wurtzite Al0.75Sc0.25N with Y on 16.7% of the cation sites, (0001) film at +1% biaxial strain, one quasi-random Al28Sc12Y8N48 cell, lowest unconstrained path found for polarization reversal in 48 formula units by r2SCAN+rVV10 (remark: not checked against measurements) → switching barrier 43.0 meV per formula unit
acetylacetone (enol) adsorbed on bare hexagonal La2O3(0001), intact molecule, surface coverage 0.83 nm^-2 by rev-vdW-DF2//r2SCAN+rVV10 (remark: at best metastable, as a reacted form is lower in r2SCAN+rVV10) → adsorption energy (negative if bound) -1.15 eV
amorphous Al2O3 surface with an F coverage of 7.2 nm⁻², ligand transfer F* + Hhfac → hfac* + HF, which hands hfac to a top Al atom (originally bonded to 2 O and 2 F), surface unit cell of 1.11 nm² by transition-state theory on r2SCAN+rVV10 (remark: this method missed its lab check on barriers; a lower path may exist; one patch of a glass that a learned potential made; the barrier may be largely the molecule's release from another site; the surface is metastable, as it has a lower form) → log10 of the rate of crossing the barrier in s⁻¹ (from the gas at 1 Torr, per free site, 250 °C) 0.5, log10 of the rate of crossing the barrier in s⁻¹ (from the gas at 1 Torr, per free site, 350 °C) 0.3, log10 of the rate constant of crossing the barrier in s⁻¹ (from the adsorbed state, 150 °C) -1.5, log10 of the rate constant of crossing the barrier in s⁻¹ (from the adsorbed state, 250 °C) 1.2, log10 of the rate constant of crossing the barrier in s⁻¹ (from the adsorbed state, 350 °C) 3.1
polar orthorhombic (Pca21) ZrO2 with Y on 3.12% of the cation sites and V on 3.12% of the cation sites, stress-free, one quasi-random Zr30YVO64 cell by DFT (PBEsol) → mean static permittivity (at fixed strain) 29.5, static permittivity along the long axis a (at fixed strain) 25.8, static permittivity along b (at fixed strain) 31.7, static permittivity along the polar axis c (at fixed strain) 31.2
product complex of the gas-phase ligand exchange Al(CH3CH(CH3)O)(CH3)2 + SiH2Cl2 → Al(CH3)2Cl + SiH2ClOCH(CH3)2, singlet spin state by ωB97X-D3(BJ) → Si-O distance (bond that the reaction forms) 1.70 Å, Si-O Mayer bond order (bond that the reaction forms) 0.89
F-terminated m-HfO2(-111) (18.3 F nm⁻²), O atom (bonded to Mo) of intact adsorbed MoO2Cl2, surface coverage 0.76 nm⁻² by r2SCAN ΔSCF on r2SCAN+rVV10 geometries (remark: its lab check passed, but had no case like this; the surface is metastable, as it has a lower form; a bond of the surface opens) → core-level O 1s binding energy (from the vacuum level of the adsorbate-free surface, calibrated to one measured line) 538.56 eV, core-level O 1s binding-energy shift (relative to the substrate's own line) 0.72 eV, initial-state part of the O 1s shift (relative to the substrate's own line) 0.89 eV, final-state (screening) part of the O 1s shift (relative to the substrate's own line) -0.17 eV
the gas-phase reaction Ru(EtCp)(dmpd) + HF → Ru(EtCp)F + Hdmpd, dmpd: 2,4-dimethylpentadienyl by transition-state theory on PBE0-D3(BJ) (remark: not checked against measurements; the saddle lies below the separated products; the barrier from the reactants' complex may be much higher) → log10 of the rate per molecule in s⁻¹ under 100 Pa of the co-reactant (200 °C) -7.4, log10 of the rate per molecule in s⁻¹ under 100 Pa of the co-reactant (300 °C) -4.2, log10 of the rate per molecule in s⁻¹ under 100 Pa of the co-reactant (400 °C) -2.6
short-circuited Pt/PbTiO3/Pt heterostructure (tetragonal P4mm film, all layers (001)-oriented), 17 cation planes thick, ending in PbO, fcc Pt strained to fit the film, abrupt single-domain model, with Sr in place of all the outermost cations at its top interface, polarized toward the top interface, planes counted from the interface that the polarization points away from by r2SCAN+rVV10 (remark: not checked against measurements) → mean cation Bader charge in cation plane 13 1.43 e, mean cation Bader charge in cation plane 14 2.31 e, mean cation Bader charge in cation plane 15 1.43 e, mean cation Bader charge in cation plane 16 2.27 e, mean cation Bader charge in cation plane 17 1.59 e
gas-phase reaction CH2CHCHCCH2 → CH2CHCHCCH + H by a collision-limit estimate on r2SCAN-D4//PBE0-D3(BJ) with Lindemann falloff (remark: not checked against measurements) → log10 of an upper bound on the rate constant in s⁻¹ (300 °C, in 100 Pa of N2) -13.5
clean (0001) facet of Ru, (cyclopentadienyl)tris(dimethylamido)hafnium adsorbed on a full inhibitor layer of benzaldehyde (bound by benzaldehyde → C7H5O* + ½ H2; 2.5 per nm²), less one molecule per cell,, A = 1.57 nm², P = 10 Pa by transition-state theory on r2SCAN+rVV10 (remark: not checked against measurements; with estimated vibrations) → log10 of the equilibrium fractional coverage by the intact molecule, ignoring reactions (250 °C) -4.6
(10-14) facet of CoCl2, reaction CoH2* → Co vacancy + CoH2(g) at a top Co atom (originally bonded to 5 Cl), surface unit cell of 1.49 nm² by rev-vdW-DF2//r2SCAN+rVV10 (remark: not checked against measurements; a state may be metastable; includes a rearrangement of the surface; its electronic state is in doubt) → desorption energy of the etch product 3.33 eV
amorphous In-Ga-Zn-O (In:Ga:Zn = 2:1:2), In atom (bonded to 6 O; to 7 O without the defect; 3.26 Å from the defect) at interstitial H (charge +1; as a hydroxyl; nearest metals Ga at 2.3 Å, Ga at 2.5 Å, Zn at 2.7 Å, Ga at 3.3 Å and In at 3.3 Å) by r2SCAN meta-GGA (remark: not checked against measurements; a learned potential made the glass; includes a lasting rearrangement of the glass; without the cell's charged background, about 0.2 eV higher per unit of positive charge; with the core hole its sign may differ) → initial-state In 1s binding-energy shift (relative to its element's mean in the defect-free film) 0.14 eV, initial-state In 1s binding-energy shift (relative to the same atom without the defect) 0.16 eV